orthorhombic Pt₅PdRh₆ in Immm, #71 by r2SCAN meta-GGA -> average Bader volume per Rh atom 13.6 Å³, average Bader volume per Pd atom 13.8 Å³, average Bader volume per Pt atom 15.6 Å³